When Ti4C3N (Cmmm, No. 65) is calculated with TM, the volume is 9.9 Å³/atom. We ran HSE06+D3(BJ) on TiPtS3Se (P3m1) (+0.8% biaxial strain in the (0001) plane) and found that its theoretical smallest direct gap is 0.662 eV. We ran SevenNet-0 (machine-learned potential) on LaPtIrGe2 (I-4m2) (remark: without LO-TO splitting) and found that its highest zone-center phonon is 205 cm-1. When Ba3SrGa4Si4 (P-6m2, No. 187) (-1.5% [0001] uniaxial strain) is calculated with r2SCAN, the density of states within about 0.4 eV of the Fermi level is 0.402 states/eV per atom, the energy relative to the unstrained cell is 1.558 meV/atom and the uniaxial stress, positive in tension is -1.255 GPa. We ran r2SCAN+D3(BJ) on Sn2TiS3Se3 (P3m1) and found that its formation energy is -0.79 eV/atom. We ran PBEsol+U on Li3UO4 (I4/mmm) (+3% uniaxial strain along [100]) (remark: doubtful) and found that its lowest optical phonon at the zone centre (negative if imaginary) is 102.4 cm⁻¹. We ran HSE06 on LiRbNa2S2 (P4mm, No. 99) and found that its formation energy is -1.04 eV/atom. We ran SevenNet-l3i5 (machine-learned potential) on AgScPbO4 (I-4) and found that its bulk modulus is 42 GPa.